Relaxed structures from a DFT study of an O vacancy near the interface of SiO2 on Si0.5Ge0.5(001) strained to Si

They can include metastable forms and reference structures, such as a clean host or a free molecule. Learned potentials proposed many of the starting structures, and made any amorphous part.

A periodic cell (Ge44H6O68Si89, charge +2), relaxed in HSE06:
207
Lattice="10.8886 0 0 0 10.8886 0 0.5626 0.159 30.5215" pbc="T T T"
O 2.893 8.092 0.163
O 8.395 2.613 0.284
Si 1.72 7.027 0.623
Si 3.953 9.259 0.65
Si 1.33 1.146 0.704
Si 4.39 4.125 0.655
Si 7.289 1.499 0.782
Si 7.527 7.281 0.786
Si 9.149 9.049 0.759
Si 9.475 3.711 0.87
Si 2.817 5.351 1.917
Si 8.336 5.427 2.015
Ge 0.151 8.176 1.975
Ge 5.644 8.161 1.958
Si 2.81 10.793 2.023
Ge 5.716 2.747 2.052
Si 8.284 10.761 2.126
Ge 0.137 2.548 2.187
Ge 4.236 6.702 3.336
Ge 4.228 1.317 3.359
Si 1.556 4.006 3.409
Ge 9.737 6.724 3.437
Si 7.037 4.088 3.478
Si 1.508 9.473 3.454
Si 6.901 9.481 3.496
Ge 9.643 1.185 3.567
Si 2.909 2.689 4.797
Ge 5.582 5.355 4.849
Si 2.9 8.103 4.76
Si 8.33 8.118 4.8
Si 8.341 2.689 4.852
Ge 0.192 5.321 4.854
Ge 0.163 10.73 4.944
Ge 5.546 10.827 4.87
Ge 1.577 1.302 6.232
Ge 6.991 1.311 6.244
Si 4.218 3.995 6.246
Ge 1.596 6.732 6.219
Ge 7.006 6.744 6.231
Si 4.18 9.436 6.226
Si 9.684 3.99 6.252
Si 9.635 9.399 6.281
Si 2.898 5.338 7.641
Si 8.328 5.319 7.622
Ge 0.177 8.083 7.644
Ge 5.607 8.137 7.631
Si 2.865 10.767 7.634
Si 8.314 10.78 7.641
Ge 0.182 2.668 7.657
Ge 5.608 2.675 7.66
Ge 4.224 1.242 9.031
Si 1.58 3.995 9.044
Si 7.007 4.002 9.05
Ge 9.682 6.674 9.031
Si 1.541 9.44 9.048
Ge 9.663 1.266 9.05
Ge 4.234 6.728 9.052
Si 6.989 9.457 9.054
Si 2.925 2.656 10.42
Ge 11.072 5.293 10.449
Si 2.888 8.12 10.448
Si 8.338 8.081 10.391
Si 8.313 2.648 10.451
Ge 5.64 5.34 10.456
Ge 5.593 10.762 10.479
Ge 11.056 10.766 10.462
Ge 1.618 1.269 11.829
Si 4.258 3.982 11.83
Si 9.669 3.966 11.83
Ge 1.578 6.7 11.845
Si 9.634 9.401 11.798
Ge 6.957 1.285 11.894
Ge 7.042 6.725 11.866
Si 4.211 9.427 11.895
Ge 11.066 2.625 13.186
Si 2.949 5.299 13.224
Si 8.387 5.322 13.248
Ge 11.017 8.077 13.195
Si 8.252 10.663 13.195
Ge 5.571 2.701 13.345
Ge 5.63 8.093 13.284
Si 2.932 10.806 13.301
Ge 9.694 1.109 14.458
Si 1.563 9.376 14.543
Si 1.553 4 14.554
Si 7.078 4.009 14.677
Ge 4.303 6.625 14.741
Ge 9.673 6.719 14.684
Si 6.939 9.431 14.745
Ge 4.233 1.294 14.826
Si 11.028 10.618 15.844
Si 8.452 2.548 15.858
Ge 0.317 5.412 16.001
Si 2.898 8.115 15.981
Si 2.923 2.87 16.09
Si 8.287 8.05 16.097
Ge 6.101 5.474 16.339
Ge 5.694 10.856 16.256
O 1.06 0.746 16.746
Si 4.05 4.713 16.856
Si 10.108 3.636 17.042
Si 9.521 9.579 17.257
Si 7.519 1.086 17.409
Si 1.846 6.602 17.401
Si 4.138 9.458 17.407
O 2.279 2.652 17.637
Si 0.761 2.036 17.667
O 3.103 5.6 17.83
O 8.549 10.779 17.824
Ge 7.186 6.964 17.988
H 3.226 10.332 18.199
H 9.629 4.092 18.353
O 10.087 8.828 18.591
O 7.368 1.937 18.817
O 1.254 7.182 18.798
Si 5.518 8.436 18.964
O 11.005 1.45 19.056
Si 10.813 7.735 19.517
O 6.019 9.832 19.727
O 9.859 6.454 19.817
Si 8.354 5.865 19.938
O 8.332 4.204 20.015
Si 7.644 2.765 20.14
O 4.918 7.502 20.164
Si 10.812 1.645 20.62
O 6.226 2.925 20.869
O 11.219 8.517 20.874
O 9.003 1.727 20.969
O 4.585 0.876 21.091
O 0.707 2.95 21.055
Si 5.592 10.498 21.144
O 3.45 3.205 21.225
O 0.42 0.337 21.396
O 7.791 6.327 21.378
Si 4.822 2.41 21.583
Si 4.673 7.763 21.747
O 6.919 0.291 21.774
O 1.733 5.163 21.819
Si 10.821 9.731 21.847
O 9.201 9.958 21.787
Si 1.982 3.559 21.893
Si 8.454 0.451 22.089
O 3.133 7.444 22.054
O 4.983 9.329 22.064
O 5.616 6.827 22.648
Si 7.072 6.157 22.827
Si 2.354 6.267 22.829
O 5.164 2.597 23.148
O 6.957 4.583 23.211
O 1.814 2.867 23.33
O 0.478 9.431 23.31
O 8.726 1.004 23.545
O 3.417 5.409 23.679
O 1.247 6.94 23.767
O 7.857 6.969 23.966
H 2.146 3.248 24.149
Si 6.126 3.499 24.103
Si 0.633 8.274 24.444
O 7.098 2.502 24.909
Si 8.046 1.2 25.027
O 10.079 7.876 24.981
O 5.233 4.315 25.157
Si 3.849 5.136 25.202
Si 8.659 7.247 25.349
O 7.204 10.751 25.396
O 1.541 8.841 25.621
O 2.661 4.189 25.767
O 4.017 6.543 25.935
O 9.27 1.482 26.02
O 8.821 5.826 26.102
O 5.422 8.812 26.23
O 7.934 8.352 26.277
Si 6.857 9.546 26.455
H 2.917 10.729 26.549
O 0.737 2.632 26.665
Si 2.187 9.522 26.948
Si 4.528 7.669 26.981
Si 2 3.54 27.101
Si 10.134 2.216 27.176
O 9.37 3.6 27.544
Si 8.991 5.18 27.581
O 3.227 8.426 27.571
O 3.125 2.64 27.818
O 5.278 4.182 27.938
O 6.878 10.222 27.919
O 1.023 9.919 27.996
O 1.582 4.759 28.053
O 5.403 6.864 28.086
O 5.363 1.476 28.307
O 7.588 5.355 28.343
O 10.173 6.013 28.327
O 10.304 1.133 28.366
Si 4.554 2.852 28.539
Si 6.012 5.462 28.636
Si 6.139 0.247 29.032
Si 0.605 5.484 29.11
Si 10.995 10.718 29.064
O 9.909 9.696 29.703
O 1.465 6.647 29.822
H 7.791 7.208 29.88
O 5.106 10.197 29.852
O 7.249 0.901 29.992
O 4.379 3.169 30.115
H 2.516 2.189 30.249
O 10.976 4.39 30.165
O 5.765 5.372 30.238
O 0.965 0.283 30.347

A periodic cell (Ge44H6O68Si89, charge +1, net moment 1 μB), relaxed in HSE06:
207
Lattice="10.8886 0 0 0 10.8886 0 0.5626 0.159 30.5215" pbc="T T T"
O 2.898 8.1 0.158
O 8.4 2.62 0.282
Si 1.726 7.034 0.622
Si 1.338 1.157 0.704
Si 4.4 4.13 0.652
Si 3.959 9.267 0.651
Si 7.295 1.504 0.782
Si 7.536 7.292 0.791
Si 9.16 9.058 0.764
Si 9.478 3.72 0.872
Si 2.827 5.358 1.914
Si 8.344 5.436 2.021
Ge 0.162 8.183 1.98
Ge 5.652 8.172 1.96
Si 2.817 10.803 2.024
Ge 5.725 2.755 2.054
Si 8.293 10.77 2.128
Ge 0.143 2.558 2.187
Ge 4.244 6.713 3.337
Ge 4.236 1.326 3.364
Si 1.567 4.015 3.412
Ge 9.746 6.733 3.444
Si 7.044 4.098 3.483
Si 1.518 9.483 3.459
Si 6.91 9.492 3.501
Ge 9.65 1.198 3.57
Si 2.921 2.701 4.805
Si 2.911 8.114 4.766
Si 8.34 8.13 4.807
Si 8.351 2.701 4.858
Ge 0.205 5.332 4.862
Ge 5.592 5.371 4.852
Ge 0.174 10.744 4.948
Ge 5.558 10.839 4.877
Ge 1.587 1.314 6.241
Ge 1.61 6.744 6.229
Ge 7.018 6.755 6.24
Si 4.192 9.447 6.232
Ge 7.002 1.326 6.254
Si 4.231 4.013 6.252
Si 9.696 4 6.26
Si 9.647 9.413 6.287
Si 8.346 5.332 7.631
Ge 5.619 8.147 7.641
Si 2.881 10.782 7.642
Si 8.329 10.794 7.649
Ge 0.193 2.68 7.669
Ge 5.628 2.702 7.667
Si 2.91 5.351 7.654
Ge 0.191 8.1 7.651
Ge 4.235 1.276 9.027
Ge 9.702 6.688 9.039
Ge 9.676 1.278 9.067
Si 1.589 4.008 9.059
Si 7.032 4.018 9.069
Ge 4.25 6.738 9.066
Si 1.558 9.454 9.059
Si 7.001 9.472 9.059
Si 2.937 2.673 10.437
Si 8.353 8.092 10.395
Si 8.341 2.665 10.48
Ge 0.199 5.312 10.468
Ge 5.658 5.352 10.474
Si 2.902 8.133 10.461
Ge 5.607 10.802 10.462
Ge 11.076 10.783 10.477
Si 9.655 9.407 11.802
Ge 1.629 1.287 11.855
Ge 6.963 1.303 11.905
Si 4.272 3.995 11.85
Si 9.7 3.985 11.869
Ge 1.608 6.7 11.867
Ge 7.058 6.749 11.878
Si 4.228 9.478 11.871
Ge 0.243 2.674 13.241
Ge 11.032 8.073 13.201
Ge 5.632 8.152 13.241
Si 8.278 10.685 13.188
Si 3.002 5.331 13.266
Si 8.381 5.324 13.272
Si 2.943 10.816 13.318
Ge 5.576 2.705 13.367
Ge 9.705 1.147 14.449
Si 1.661 4.011 14.639
Si 1.573 9.37 14.555
Si 7.037 4.048 14.712
Ge 4.361 6.722 14.703
Ge 9.695 6.711 14.695
Si 6.963 9.441 14.718
Ge 4.211 1.317 14.861
Si 8.424 2.562 15.845
Si 10.995 10.597 15.816
Ge 0.348 5.407 16.019
Si 2.905 8.096 15.996
Si 8.263 8.019 16.081
Si 3.007 2.898 16.245
Ge 5.885 5.511 16.246
Ge 5.696 10.845 16.226
O 1 0.683 16.782
Si 10.089 3.635 17.019
Si 9.49 9.553 17.223
Si 7.507 1.075 17.384
Si 4.212 4.44 17.445
Si 1.9 6.549 17.435
Si 4.145 9.462 17.4
Si 0.691 1.995 17.658
O 2.202 2.583 17.704
O 8.538 10.768 17.794
O 3.098 5.559 17.947
Ge 7.116 6.897 17.906
H 3.256 10.357 18.197
H 9.615 4.091 18.332
O 10.083 8.836 18.567
O 7.35 1.905 18.809
O 1.246 7.185 18.79
Si 5.535 8.423 18.936
O 10.9 1.443 19.049
Si 10.789 7.722 19.48
O 6.036 9.81 19.735
O 9.821 6.447 19.766
Si 8.31 5.858 19.876
O 8.304 4.191 19.999
Si 7.611 2.758 20.113
O 4.92 7.492 20.141
Si 10.761 1.627 20.612
O 6.202 2.907 20.862
O 11.173 8.488 20.861
O 8.967 1.71 20.978
O 4.569 0.853 21.084
O 0.674 2.92 21.057
Si 5.578 10.475 21.137
O 3.419 3.175 21.231
O 7.771 6.316 21.34
O 11.276 0.316 21.378
Si 4.8 2.389 21.568
Si 4.66 7.745 21.716
O 6.886 0.269 21.812
O 1.704 5.135 21.818
Si 10.79 9.71 21.823
O 9.171 9.941 21.793
Si 1.948 3.53 21.887
O 3.12 7.412 22.022
Si 8.428 0.44 22.088
O 4.95 9.31 22.052
O 5.601 6.815 22.632
Si 7.061 6.146 22.786
Si 2.34 6.246 22.806
O 5.146 2.585 23.137
O 6.945 4.574 23.186
O 1.776 2.853 23.333
O 0.468 9.418 23.285
O 8.722 0.992 23.545
O 3.404 5.395 23.664
O 1.247 6.929 23.758
O 7.848 6.95 23.938
H 2.133 3.238 24.139
Si 6.115 3.492 24.078
Si 0.623 8.265 24.418
O 7.091 2.502 24.893
Si 8.043 1.204 25.018
O 10.067 7.867 24.956
O 5.229 4.309 25.14
Si 3.848 5.134 25.183
Si 8.646 7.238 25.318
O 7.2 10.758 25.403
O 1.519 8.836 25.607
O 2.663 4.196 25.77
O 4.025 6.545 25.912
O 9.265 1.494 26.013
O 8.816 5.824 26.087
O 7.921 8.345 26.249
O 5.415 8.821 26.232
Si 6.856 9.545 26.449
H 2.911 10.717 26.526
O 0.741 2.637 26.668
Si 2.175 9.514 26.927
Si 4.523 7.667 26.966
Si 2.007 3.544 27.101
Si 10.134 2.222 27.169
O 9.372 3.607 27.539
Si 8.995 5.188 27.568
O 3.214 8.415 27.551
O 3.135 2.641 27.813
O 5.294 4.179 27.928
O 6.887 10.213 27.919
O 1.021 9.922 27.983
O 1.593 4.758 28.062
O 5.396 6.861 28.073
O 5.374 1.474 28.298
O 7.595 5.371 28.334
O 10.185 6.02 28.306
O 10.303 1.135 28.357
Si 4.567 2.852 28.532
Si 6.017 5.465 28.626
Si 6.15 0.245 29.029
Si 0.609 5.492 29.107
Si 11.002 10.725 29.057
O 9.921 9.705 29.705
O 1.466 6.655 29.819
O 5.112 10.201 29.849
H 7.803 7.217 29.884
O 7.257 0.905 29.988
O 4.397 3.171 30.107
O 10.967 4.404 30.159
O 5.771 5.377 30.227
O 0.983 0.3 30.327
H 2.528 2.207 30.258

A periodic cell (Ge44H6O68Si89), relaxed in HSE06:
207
Lattice="10.8886 0 0 0 10.8886 0 0.5626 0.159 30.5215" pbc="T T T"
O 2.863 8.134 0.159
O 8.371 2.649 0.279
Si 4.378 4.147 0.636
Si 1.697 7.058 0.612
Si 3.926 9.3 0.648
Si 1.304 1.207 0.716
Si 9.136 9.09 0.732
Si 7.269 1.532 0.784
Si 7.5 7.326 0.773
Si 9.444 3.756 0.863
Si 2.794 5.379 1.896
Si 8.296 5.467 2.011
Ge 0.121 8.202 1.967
Ge 5.614 8.197 1.956
Si 2.773 10.83 2.025
Ge 5.687 2.774 2.053
Si 8.264 10.791 2.116
Ge 0.099 2.597 2.194
Ge 4.194 6.736 3.329
Ge 4.189 1.353 3.365
Si 1.524 4.053 3.408
Ge 9.695 6.763 3.438
Si 6.995 4.127 3.482
Si 1.465 9.507 3.454
Si 6.87 9.523 3.491
Ge 9.605 1.223 3.568
Si 2.865 2.728 4.8
Si 2.853 8.133 4.761
Si 8.284 8.156 4.804
Si 8.294 2.72 4.856
Ge 0.149 5.358 4.858
Ge 5.526 5.388 4.851
Ge 0.117 10.762 4.949
Ge 5.507 10.859 4.873
Ge 1.527 1.343 6.232
Ge 1.545 6.77 6.229
Ge 6.941 6.786 6.226
Si 4.131 9.47 6.226
Ge 6.942 1.345 6.258
Si 4.163 4.029 6.263
Si 9.635 4.023 6.256
Si 9.583 9.437 6.295
Si 8.251 5.348 7.606
Ge 5.548 8.174 7.645
Si 2.812 10.805 7.631
Ge 5.551 2.701 7.676
Ge 11.018 2.699 7.668
Si 2.836 5.374 7.66
Ge 11.005 8.11 7.66
Si 8.258 10.811 7.665
Ge 4.165 1.266 9.048
Ge 9.582 6.7 9.019
Si 1.485 9.484 9.046
Ge 9.607 1.304 9.071
Si 1.51 4.034 9.068
Si 6.943 4.04 9.062
Ge 4.177 6.762 9.07
Si 6.919 9.493 9.083
Si 2.878 2.696 10.433
Ge 10.935 5.31 10.443
Si 8.253 8.092 10.413
Si 8.249 2.689 10.47
Ge 5.575 5.369 10.482
Si 2.825 8.168 10.451
Ge 5.523 10.796 10.522
Ge 10.994 10.789 10.477
Ge 1.559 1.307 11.822
Ge 1.433 6.755 11.763
Si 9.548 9.425 11.803
Ge 6.888 1.354 11.922
Si 4.19 4.024 11.87
Si 9.569 3.995 11.898
Ge 6.971 6.737 11.92
Si 4.156 9.434 11.941
Si 2.756 5.361 13.121
Ge 10.997 2.627 13.202
Ge 10.923 8.095 13.199
Si 8.169 10.691 13.197
Si 2.873 10.863 13.304
Ge 5.56 2.788 13.419
Si 8.286 5.345 13.362
Ge 5.537 8.057 13.357
Ge 9.651 1.081 14.47
Si 1.474 4.027 14.535
Si 1.453 9.445 14.501
Ge 4.058 6.61 14.651
Ge 9.618 6.747 14.745
Ge 4.189 1.353 14.818
Si 6.876 9.452 14.752
Si 7.064 4.025 14.9
Si 8.489 2.503 15.906
Si 2.775 8.182 15.878
Si 10.994 10.659 15.889
Si 3.019 3.062 16.018
Ge 11.119 5.373 16.047
Si 8.245 8.124 16.131
Ge 5.637 10.886 16.247
Si 4.134 5.059 16.5
O 1.125 0.815 16.63
Ge 6.335 4.861 17.117
Si 10.134 3.556 17.175
Si 1.819 6.631 17.307
Si 4.044 9.472 17.337
Si 9.492 9.64 17.361
Si 7.451 1.108 17.454
O 2.402 2.738 17.542
Si 0.933 2.034 17.68
O 3.131 5.708 17.653
O 8.494 10.824 17.922
Ge 7.131 7.018 17.961
H 3.129 10.343 18.129
H 9.623 3.952 18.499
O 1.253 7.189 18.717
O 10.102 8.881 18.676
O 7.145 2.013 18.79
Si 5.435 8.437 18.876
O 0.532 1.342 19.084
Si 6.75 3.565 19.111
Si 10.838 7.697 19.503
O 6.026 9.811 19.595
O 9.864 6.418 19.718
O 7.915 4.472 19.838
Si 8.285 6.072 19.888
O 4.824 7.536 20.1
O 5.525 3.467 20.17
Si 11.008 1.384 20.642
O 4.825 0.991 20.872
O 9.409 1.268 20.94
O 0.45 8.306 20.908
Si 5.709 10.538 21.014
O 0.636 2.796 21.192
Si 4.761 2.562 21.279
O 3.235 3.04 21.325
O 0.796 10.959 21.325
O 7.899 6.563 21.389
Si 4.633 7.851 21.678
O 7.107 10.966 21.678
O 1.684 5.117 21.868
O 4.912 9.437 21.913
Si 11.041 9.571 21.863
O 9.428 9.742 21.927
Si 8.659 0.276 21.991
Si 1.838 3.492 22.002
O 3.126 7.435 22.066
O 5.641 6.975 22.582
O 5.445 2.754 22.736
Si 2.394 6.212 22.821
Si 7.111 6.343 22.783
O 7.052 4.774 23.176
O 0.745 9.292 23.326
O 8.8 0.844 23.49
O 1.665 2.944 23.505
O 3.522 5.362 23.604
Si 6.25 3.556 23.881
O 1.372 6.811 23.908
O 7.814 7.139 23.996
H 2.054 3.384 24.264
Si 0.733 8.176 24.482
O 7.203 2.525 24.675
Si 8.106 1.204 24.893
O 10.139 7.823 24.948
O 5.277 4.176 25.02
Si 3.964 5.099 25.12
Si 8.682 7.317 25.34
O 7.207 10.833 25.419
O 1.543 8.749 25.732
O 2.737 4.259 25.78
O 9.303 1.529 25.929
O 4.207 6.504 25.858
O 8.764 5.88 26.097
O 5.512 8.813 26.201
O 8.053 8.46 26.301
Si 6.917 9.604 26.443
H 2.972 10.668 26.547
O 0.784 2.679 26.611
Si 4.636 7.644 26.923
Si 2.255 9.466 26.984
Si 10.175 2.233 27.081
Si 2.041 3.579 27.072
O 9.417 3.618 27.484
Si 9.011 5.19 27.539
O 3.329 8.366 27.55
O 3.147 2.654 27.793
O 5.316 4.189 27.912
O 6.886 10.233 27.935
O 1.611 4.757 28.074
O 5.503 6.863 28.055
O 1.141 9.905 28.08
O 10.36 1.123 28.259
O 5.374 1.49 28.292
O 10.205 6.032 28.265
O 7.644 5.31 28.382
Si 4.573 2.87 28.511
Si 6.063 5.455 28.624
Si 6.139 0.264 29.027
Si 11.029 10.745 29.038
Si 0.609 5.504 29.088
O 9.924 9.736 29.678
O 1.452 6.678 29.805
H 7.758 7.247 29.868
O 5.09 10.235 29.855
O 7.237 0.927 29.997
O 4.385 3.192 30.086
O 10.942 4.442 30.159
O 5.771 5.383 30.222
O 0.923 0.372 30.347
H 2.512 2.255 30.279

A periodic cell (Ge44H6O68Si89), relaxed in HSE06:
207
Lattice="10.8886 0 0 0 10.8886 0 0.5626 0.159 30.5215" pbc="T T T"
O 2.881 8.142 0.156
O 8.386 2.657 0.277
Si 4.41 4.151 0.624
Si 1.71 7.068 0.604
Si 3.949 9.303 0.647
Si 1.335 1.216 0.713
Si 7.29 1.529 0.772
Si 7.527 7.339 0.79
Si 9.162 9.1 0.761
Si 9.453 3.772 0.859
Si 2.823 5.389 1.885
Ge 5.723 2.79 2.05
Si 8.326 5.483 2.026
Ge 0.155 8.218 1.981
Ge 5.64 8.216 1.963
Si 2.811 10.849 2.024
Si 8.291 10.811 2.128
Ge 0.126 2.618 2.182
Ge 4.223 6.754 3.328
Ge 4.224 1.375 3.367
Si 1.556 4.07 3.406
Si 7.028 4.144 3.488
Ge 9.73 6.781 3.45
Si 1.503 9.531 3.458
Si 6.898 9.543 3.501
Ge 9.635 1.255 3.57
Si 2.906 2.755 4.807
Si 2.895 8.161 4.766
Si 8.324 8.186 4.812
Si 8.336 2.754 4.868
Ge 0.195 5.383 4.866
Ge 5.572 5.422 4.853
Ge 0.157 10.798 4.948
Ge 5.547 10.891 4.882
Ge 1.566 1.372 6.242
Ge 1.592 6.8 6.239
Ge 6.994 6.814 6.24
Si 4.174 9.501 6.235
Ge 6.982 1.382 6.264
Si 4.212 4.071 6.261
Si 9.681 4.056 6.271
Si 9.626 9.475 6.296
Si 8.324 5.399 7.634
Si 2.86 10.842 7.644
Ge 0.178 2.736 7.684
Ge 5.61 2.763 7.68
Si 2.893 5.409 7.671
Ge 0.17 8.159 7.66
Ge 5.598 8.206 7.651
Si 8.307 10.858 7.668
Ge 4.201 1.346 9.035
Ge 9.655 1.344 9.089
Si 1.569 4.069 9.081
Si 7.016 4.088 9.079
Ge 4.229 6.802 9.085
Ge 9.671 6.755 9.051
Si 1.535 9.518 9.065
Si 6.968 9.54 9.077
Si 8.323 8.162 10.412
Si 2.909 2.73 10.47
Si 8.338 2.759 10.502
Ge 5.634 5.409 10.492
Ge 11.059 5.379 10.479
Si 2.877 8.204 10.475
Ge 11.051 10.836 10.493
Ge 5.569 10.882 10.474
Si 9.623 9.474 11.83
Ge 1.589 1.339 11.886
Ge 6.932 1.409 11.889
Si 4.243 4.065 11.883
Si 9.704 4.064 11.925
Ge 1.564 6.777 11.875
Ge 7.04 6.804 11.891
Si 4.183 9.564 11.889
Ge 10.988 8.124 13.238
Ge 5.601 8.222 13.215
Si 8.247 10.807 13.168
Ge 11.125 2.726 13.308
Si 2.937 5.402 13.276
Si 8.384 5.422 13.32
Ge 5.578 2.794 13.396
Si 2.879 10.87 13.371
Ge 9.632 1.24 14.506
Si 1.476 9.424 14.627
Si 6.941 9.537 14.648
Si 1.667 4.062 14.713
Ge 4.288 6.828 14.652
Si 7.049 4.147 14.75
Ge 9.694 6.785 14.803
Ge 4.19 1.394 14.856
Si 10.939 10.732 15.902
Si 8.396 2.651 15.956
Si 2.829 8.119 16.023
Ge 0.303 5.374 16.131
Ge 5.83 5.685 16.142
Si 8.291 8.274 16.069
Ge 5.642 10.86 16.157
Si 3.098 2.989 16.323
O 1.073 0.912 16.605
Si 10.069 3.623 17.254
Si 7.274 1.203 17.403
Si 3.993 9.609 17.36
Si 9.412 9.801 17.396
Si 4.388 4.514 17.525
Si 1.925 6.499 17.482
Si 0.791 2.026 17.745
Ge 6.945 7.228 17.724
O 2.291 2.66 17.765
O 8.381 0.093 17.948
O 3.175 5.571 18.032
H 3.072 10.578 18.012
O 6.598 2.137 18.576
H 9.579 4.016 18.589
O 1.115 7.149 18.74
O 10.002 8.942 18.666
Si 5.358 8.573 18.881
O 11.185 1.246 19.071
Si 6.031 3.585 19.101
O 7.34 4.565 19.327
O 9.56 6.405 19.437
Si 10.626 7.642 19.423
Si 7.957 6.064 19.601
O 5.989 9.845 19.725
O 4.794 7.537 20.032
Si 10.825 1.254 20.64
O 5.362 3.356 20.551
O 11.027 8.135 20.909
O 9.231 1.144 20.962
O 4.659 0.86 21.101
O 0.478 2.644 21.229
O 7.716 6.36 21.193
Si 5.604 10.449 21.181
O 0.619 10.8 21.253
Si 4.578 2.4 21.586
O 3.042 2.824 21.632
Si 4.551 7.715 21.628
O 1.545 4.984 21.891
Si 10.874 9.434 21.855
O 6.967 10.896 21.899
O 3.04 7.253 21.952
O 4.816 9.278 21.988
Si 8.538 0.212 22.102
Si 1.604 3.364 22.124
O 9.282 9.666 22.072
O 5.548 6.799 22.502
Si 7.026 6.167 22.649
Si 2.316 6.083 22.795
O 5.274 2.567 23.035
O 6.966 4.601 23.07
O 0.721 9.178 23.258
O 8.768 0.881 23.545
O 1.263 2.951 23.642
O 3.452 5.245 23.584
O 7.774 6.96 23.847
O 1.354 6.729 23.911
Si 6.199 3.496 23.977
H 1.765 3.328 24.369
Si 0.672 8.09 24.442
O 7.197 2.541 24.809
O 10.052 7.748 24.818
Si 8.092 1.205 24.966
O 5.297 4.269 25.078
Si 3.917 5.092 25.112
Si 8.602 7.222 25.211
O 7.184 10.823 25.44
O 1.41 8.682 25.729
O 2.729 4.224 25.805
O 4.108 6.536 25.795
O 9.306 1.49 25.993
O 8.732 5.825 26.035
O 7.949 8.375 26.151
O 5.439 8.828 26.204
Si 6.879 9.561 26.418
H 2.883 10.613 26.425
O 0.783 2.674 26.675
Si 4.564 7.638 26.891
Si 2.173 9.435 26.933
Si 10.167 2.234 27.13
Si 2.057 3.563 27.117
O 9.392 3.618 27.494
Si 9.004 5.197 27.502
O 3.253 8.353 27.521
O 3.171 2.634 27.82
O 5.353 4.152 27.909
O 6.91 10.165 27.928
O 5.435 6.83 28.001
O 1.102 9.922 28.049
O 1.648 4.756 28.112
O 10.227 6.032 28.192
O 10.35 1.149 28.328
O 5.41 1.456 28.275
O 7.644 5.372 28.351
Si 4.612 2.837 28.515
Si 6.057 5.456 28.593
Si 6.179 0.229 29.012
Si 0.608 5.527 29.071
Si 11.036 10.753 29.057
O 9.94 9.742 29.705
O 1.437 6.705 29.802
O 5.121 10.219 29.848
H 7.793 7.255 29.884
O 7.272 0.906 29.984
O 4.444 3.162 30.093
O 10.912 4.481 30.14
O 5.772 5.396 30.193
O 0.979 0.354 30.346
H 2.529 2.272 30.274
